r2SCAN+rVV10 run on Ca3TeSe2 (P-3m1) finished: VB1–VB2 splitting = 0.00 eV
r2SCAN run on praseodymium ruthenium germanide PrRuGe (P4/nmm) finished: CIELAB lightness L* = 76, a* = -6, yellowness (b*) = 5, C*ab = 7
r2SCAN run on Gd2Ge2O7 (P1) finished: electron effective mass = 2.90 mₑ
r2SCAN run on CsC2N7O6 (P-1) finished: mean Cs Bader volume = 37.3 Å^3, mean C Bader volume = 6.0 Å^3, mean N Bader volume = 10.7 Å^3, mean O Bader volume = 17.0 Å^3
r2SCAN run on SrLaAlS4 (P21/m) finished: electron effective mass along a direction 11° from [001] = 0.53 mₑ, electron m* (∥ b) = 0.71 mₑ, me* at 11° from the (100) plane normal = 0.86 mₑ
r2SCAN run on Sc4Zn2Al5 intermetallic (P2/m) finished: V/N = 18 Å³/atom
r2SCAN run on Th2N2Po (I4/mmm) finished: electron effective mass = 0.98 mₑ
r2SCAN+rVV10 shifted to the HSE06 gap run on strontium calcium phosphide Sr8CaP6 (R-3) finished: index of refraction at 589 nm for light polarized perpendicular to the c-axis = 3.66, index of refraction along c at a wavelength of 589 nm = 3.12
HSE06 run on FrNaAg2Po2 (P-3m1) finished: calculated Eg^dir = 0.47 eV, calculated electronic band gap Eg with SOC included = 0.00 eV
r2SCAN run on Sc2V4Zn3C3 (C2/c) finished: scandium 3d occupation number per atom = 1.9, band center ε_3d − EF of occupied Sc states = -2.32 eV, vanadium 3d occupation number per atom = 3.9, band center ε_3d − EF of occupied V states = -2.31 eV, zinc 3d occupation number per atom = 9.9, band center ε_3d − EF of occupied Zn states = -7.15 eV
r2SCAN run on MgRh5Zn6 intermetallic (Immm) finished: Rh 4d projected DOS at the Fermi level (states/eV per Rh atom) = 0.44, Zn 3d projected DOS at the Fermi level (states/eV per Zn atom) = 0.012
r2SCAN run on LaSb2O6 (P-31m) finished: minimum Sb–O interatomic distance = 2.06 Å, minimum La–O interatomic distance = 2.49 Å